First-principles data

Q: What does PBE give for a neutral Se-on-Zn antisite in ordered Mg0.5Zn0.5Se (P3m1) (-0.8% biaxial (0001) strain, 36-atom supercell, elemental reference states) (remark: doubtful: it includes the strain energy of another functional's geometry)?
A: The E_form is 3.14 eV.

Q: What does MACE-MPA-0 (machine-learned potential) give for a neutral S vacancy in WNbS2Se2 (P-6m2) (24-atom supercell, referenced to the pure elements) (remark: doubtful: it includes the strain energy of another functional's geometry)?
A: The E_form is 3.02 eV.

Task: estimate the PBEsol result for a neutral N vacancy (site 2 of 8) in ordered Si0.5Ge2.5N4 (Pm) (28-atom supercell, referenced to the pure elements) (remark: doubtful).
Answer: E_form 2.71 eV

Q: What does SevenNet-l3i5 (machine-learned potential) give for a neutral Zr vacancy in beta-ZrSi (Cmcm) (24-atom cell, Zr-rich)?
A: The E_form is 3.74 eV.

Task: estimate the PBEsol result for neutral interstitial N in VTaN (P4/nmm) (24-atom supercell, referenced to the pure elements).
Answer: E_form -1.06 eV

Q: What does PET-OMat-S (machine-learned potential) give for a neutral Ni vacancy in Cu4NiCo (R-3m) (24-atom supercell, referenced to the pure elements)?
A: The E_form is 0.08 eV.

Q: What does LDA give for a neutral Al-on-In antisite in In2GaAlO6 (P-6m2) (30-atom cell, from the pure elements) (remark: doubtful: it includes the strain energy of another functional's geometry)?
A: The E_form is -2.98 eV.

Q: What does PBEsol give for a neutral Bi vacancy in BiLi5 (R32) (24-atom supercell, Bi-rich conditions) (remark: doubtful: it includes the strain energy of another functional's geometry)?
A: The E_form is 2.55 eV.